{"formula": "Cd2SnO4", "sg": "Pbam", "case": "(010) surface, 9.9 Å film", "xc": "vdW-DF3-opt2", "remark": "doubtful: it includes the strain energy of another functional's geometry", "surface energy per unit area [J m-2]": 1.11}
{"formula": "FeCo2Ni4", "sg": "R3m", "case": "(11-20) surface, 3.7 Å film", "xc": "DFT-PBEsol", "surface energy per unit area [J m-2]": 2.74}
{"formula": "(1 0 0)-oriented La₂Rh₂In₃ surface", "sg": "C2/m, #12", "case": "4.7 Å film", "xc": "DFT-PBEsol", "surface energy per unit area [J m-2]": 0.91}
{"formula": "(112̄0)-oriented Sc₃S₂ surface", "sg": "R3̄m, #166", "case": "3.6 Å film", "xc": "MACE-MPA-0 (machine-learned potential)", "surface energy per unit area [J m-2]": 1.03}